r²SCAN-D4//ωB97X-D3(BJ) gives the gas-phase dissociative ionization e⁻ + Sn(dmae)2 → Sn(dmae) + dmae⁺ (rearranged) + 2 e⁻ (dmae: 2-dimethylaminoethoxo) (remark: not checked against measurements) a thermochemical threshold energy at 0 K of 8.74 eV. CCSD(T)//ωB97X-D3(BJ) gives the gas-phase dissociative electron attachment e⁻ + MoCp(NO) → MoCp⁻ + NO (remark: not checked against measurements; some of this molecule's thresholds have a large triples correction; a ground state's spin is unsure) a thermochemical threshold energy at 0 K of 2.45 eV. CCSD(T)//ωB97X-D3(BJ) predicts that the gas-phase ion-pair formation e⁻ + HfCl(NMe2) → HfCl⁻ + NMe2⁺ (rearranged) + e⁻ (remark: not checked against measurements; the spin-orbit correction may lower a closed shell slightly too much) has a thermochemical threshold energy at 0 K of 9.54 eV. B2GP-PLYP-D3(BJ)//ωB97X-D3(BJ) predicts that the gas-phase dissociative ionization e⁻ + GeH3(hmds) → GeH2(hmds) + H⁺ + 2 e⁻ (hmds: bis(trimethylsilyl)amido) (remark: not checked against measurements) has a thermochemical threshold energy at 0 K of 16.98 eV. CCSD(T)//ωB97X-D3(BJ) gives the gas-phase dissociative electron attachment e⁻ + Al(EtCp)Me2 → Al(EtCp)Me⁻ (rearranged) + CH3 (remark: not checked against measurements) a thermochemical threshold energy at 0 K of 2.16 eV. PBE0-D3(BJ)//ωB97X-D3(BJ) predicts that electron-impact dissociative attachment of AsCl₂(NiPr₂) gas forming AsCl(NiPr₂) and Cl⁻ (remark: not checked against measurements) has a thermochemical threshold energy at 0 K of -0.20 eV. ωB97M-V//ωB97X-D3(BJ) gives the gas-phase dissociative ionization e⁻ + Hf(OMe)4(SMe2) → Hf(OMe)3(SMe2)⁺ + OCH3 + 2 e⁻ (remark: not checked against measurements) a thermochemical threshold energy at 0 K of 9.25 eV. B2GP-PLYP-D3(BJ)//ωB97X-D3(BJ) predicts that the gas-phase ion-pair formation e⁻ + SnH3(hmds) → SnH3⁻ + hmds⁺ (rearranged) + e⁻ (hmds: bis(trimethylsilyl)amido) (remark: not checked against measurements) has a thermochemical threshold energy at 0 K of 7.28 eV. r²SCAN-D4//ωB97X-D3(BJ) gives the gas-phase ion-pair formation e⁻ + Cr(CO)4(N2) → Cr(CO)3(N2)⁻ + CO⁺ + e⁻ (remark: not checked against measurements; the double hybrid and the other functionals disagree) a thermochemical threshold energy at 0 K of 13.72 eV. CCSD(T)//ωB97X-D3(BJ) gives the gas-phase dissociative ionization e⁻ + SnMe3(OMe) → SnMe3⁺ + OCH3 + 2 e⁻ (remark: not checked against measurements) a thermochemical threshold energy at 0 K of 9.99 eV. PBE0-D3(BJ)//ωB97X-D3(BJ) predicts that the gas-phase dissociative electron attachment e⁻ + VEt3(OH) → VEt2(OH)⁻ (rearranged) + C2H5 (remark: not checked against measurements) has a thermochemical threshold energy at 0 K of 1.12 eV. CCSD(T)//ωB97X-D3(BJ) gives the gas-phase ion-pair formation e⁻ + MoCpCl2 → MoCpCl⁺ + Cl⁻ + e⁻ (remark: not checked against measurements) a thermochemical threshold energy at 0 K of 6.93 eV.